Simulation summary

formula & symmetry & functional & remark & formation energy from the elements [eV/atom] \\
\hline
AsTaO$_4$ & Pmn2$_1$, No. 31 & SevenNet-l3i5 (machine-learned potential) & - & -1.95 \\
TiVO$_4$ & P2$_1$/c, No. 14 & r²SCAN & doubtful: it includes the strain energy of another functional's geometry & -2.98 \\
GeSSe & P2/m, No. 10 & SCAN & doubtful: it includes the strain energy of another functional's geometry & -0.17 \\
Ba$_2$ScTaS$_6$ & R$\bar{3}$, No. 148 & PBE & - & -1.67 \\
HfGeSiO$_6$ & P2, No. 3 & r²SCAN & - & -2.77 \\
Nd$_2$Mn$_3$Al$_9$ & Cmcm, No. 63 & PBE & - & -0.32 \\
Cd5Se2Te3 & Cm & PBE & - & -0.52 \\
Sc2PbSnO6 & R3 & MACE-MPA-0 (machine-learned potential) & - & -2.56 \\